DFT results

1. Er3Ag3Sb4 (space group I-43d, #220): r2SCAN (remark: 4f levels left out) calculated band gap 0.76 eV
2. SrSbO2I (space group Cmcm, #63): HSE06 calculated band gap 3.57 eV
3. NaTl2InF6 (space group Fm-3m, #225): DD-RSH-CAM with spin-orbit coupling calculated band gap 7.03 eV
4. KNO3 (space group Pccn): PBE calculated band gap 3.33 eV
5. Cs7Sn2Cl11 (space group Pmm2, #25): r2SCAN+rVV10 calculated band gap 1.97 eV
6. HoGa2 (space group P6/mmm, #191): r2SCAN (remark: 4f levels left out) calculated band gap 0.00 eV
7. RbAgF4 (space group I4/mcm, #140): HSE06 calculated band gap 4.00 eV
8. BeCl2 (space group I-43m, #217): r2SCAN0 calculated band gap 9.18 eV
9. Zn2SeS (space group P63mc): r2SCAN calculated band gap 2.05 eV
10. ErAgW2O8 (space group C2/m): HSE06 (remark: 4f levels left out) calculated band gap 4.59 eV
11. RbBe2AlF8 (space group P-3, #147): HSE06 calculated band gap 9.59 eV
12. ZrIBr (space group R-3m, #166): r2SCAN+rVV10 calculated band gap 0.35 eV
13. SrP (space group P-62m, #189): r2SCAN calculated band gap 0.75 eV
14. BaHgBO3 (space group C2/m, #12): HSE06 calculated band gap 3.55 eV
15. CsIO4 (space group I41/a, #88): HSE06 calculated band gap 4.71 eV
16. HfNi2B2C (space group I4/mmm, #139): r2SCAN calculated band gap 0.00 eV
17. VO2 (space group Amm2, #38): r2SCAN+U calculated band gap 0.60 eV; vs expt.: VO2 (monoclinic): band gap 0.7 eV (semiconducting phase below 68 C)
18. LaGaGe (space group P213, #198): r2SCAN calculated band gap 0.09 eV
19. RbV3Sb5 (space group P6/mmm, #191): PBEsol calculated band gap 0.00 eV; vs expt.: band gap 0 eV (a metal, no gap)
20. NbSiCl8 (space group Immm): HSE06 calculated band gap 2.13 eV
21. Cs4TlSbCl12 (space group P4/mmm, #123): HSE06 calculated band gap 1.83 eV
22. LiSc2Sn2 (space group P4/mbm, #127): PBE calculated band gap 0.00 eV
23. hexagonal Y(OH)3: HSE06 calculated band gap 5.56 eV
24. CsMo2F7 (space group P4/nbm, #125): r2SCAN calculated band gap 2.32 eV